First-principles data

Crystal  Space group  System  Theory  Remark  Result
rhombohedral Pd3AuSb8(0001) surface  R-3, rhombohedral  11.3 Å thick  r²SCAN  -  work function 4.44 eV
orthorhombic FeCo2PtNi4  Pmmm, orthorhombic  neutral Ni antisite on the Co site, relative to the pure elements, supercell of 32 atoms  r²SCAN+rVV10  -  defect formation enthalpy ΔHf 0.01 eV
rhombohedral Cr4SnSe8  R-3m, rhombohedral  neutral Se vacancy (site 2 of 2), 26-atom simulation cell  PBEsol+DMFT  -  maximum long-time d-shell magnetic moment in the paramagnetic phase 3.174 Bohr magnetons; largest instantaneous d-shell magnetic moment 3.433 Bohr magnetons
tetragonal AlNbO4  I4_1md, tetragonal  -  r²SCAN+D3(BJ)  -  effective mass of electrons 2.02 m_e
hexagonal SrRh4Ga6  P-6m2, hexagonal  neutral Ga vacancy (5-fold site), 33-atom simulation cell  GGA-PBEsol  -  near-Fermi-level density of states (DOS, window half-width ≈ 0.4 eV) 0.451 states/eV per atom
monoclinic NbCr2Se6  C2/m, monoclinic  -  r²SCAN+rVV10  -  near-Fermi-level density of states (DOS, window half-width ≈ 0.2 eV) 0.323 states/eV per atom; spin polarisation in the vicinity of the Fermi level 40.48 %; largest local spin magnetic moment μ_spin 2.848 Bohr magnetons
delafossite ScCuO2  R-3m, rhombohedral  substitutional As on the O site, 12.5% As-doped  GGA-PBEsol  -  average nearest-neighbor distance at the doped site 2.282 Å; change in cell volume per atom 2.196 %
monoclinic ordered In0.5Ga0.5S0.75Te0.25  Pm, monoclinic  substitutional Pb on the In site (6-fold site), 1 out of 8  r²SCAN  -  total magnetization of the cell 1 Bohr magnetons; largest local spin magnetic moment μ_spin 0.156 Bohr magnetons
CaMg11Pd  C2/m  neutral Pd vacancy, 52-atom cell  GGA-PBEsol  -  near-Fermi-level density of states (DOS, window half-width ≈ 0.4 eV) 0.494 states/eV per atom
trigonal Nb8CN3  P-3m1, trigonal  substitutional P on the N site (site 2 of 2), 1 out of 12  PBEsol+DMFT  -  maximum long-time d-shell magnetic moment in the paramagnetic phase 0.087 Bohr magnetons; largest instantaneous d-shell magnetic moment 1.699 Bohr magnetons
hcp Ni  P63/mmc  Au substituting for Ni, 1 in 36  GGA-PBEsol  doubtful  total magnetization of the cell 22.5 Bohr magnetons
hexagonal Hf6CuTe2(10-10) surface  P-62m, hexagonal  13.0 Å thick  HSE  -  work function 3.69 eV
MoO2  -  film with its surfaces parallel to the (110) planes, approximately 10 Å thick  rev-vdW-DF2  -  work function 5.55 eV
orthorhombic BeCdSe2(010) surface  Pmc2_1, orthorhombic  13.9 Å thick  GGA-PBEsol  -  surface energy 0.42 J/m^2
Co3Cu5  R-3m  -  GGA-PBEsol  -  lattice constant a 2.475 Å; unit-cell parameter c 49.67 Å
orthorhombic InTaO4(100) surface  Cmmm, orthorhombic  6.8 Å thick  HISS  doubtful: it includes the strain energy of another functional's geometry  surface energy 1.92 J/m^2